NaSb(SO4)2 (space group C2/m) | DFT (r2SCAN) | magnitude of e²qQ/h at the Sb site 32.0 MHz | highest ν_NQR(Sb) 9.46 MHz | S-site Vzz -3.08 ×10²¹ V/m² | S quadrupolar asymmetry parameter ηQ 0.14 | magnitude of e²qQ/h at the S site 5.16 MHz | highest ν_NQR(S) 2.59 MHz
RbLiZnCl4 (space group P21/m) | r2SCAN+rVV10 | magnitude of e²qQ/h at the Li site 0.019 MHz | highest ν_NQR(Li) 0.011 MHz | Zn-site Vzz 3.17 ×10²¹ V/m² | Zn quadrupolar asymmetry parameter ηQ 0.51 | magnitude of e²qQ/h at the Zn site 9.37 MHz | highest ν_NQR(Zn) 2.68 MHz